First-principles data

Q: What does PBEsol+D3(BJ) give for the (110) surface of antifluorite Be2B in Fm-3m (9.7 Å film)?
A: The work function φ is 4.86 eV.

Task: estimate the revPBE result for the (100) surface plane of orthorhombic MgZnO2 in Pmn2_1 (9.9 Å thick).
Answer: VBM depth below vacuum 5.57 eV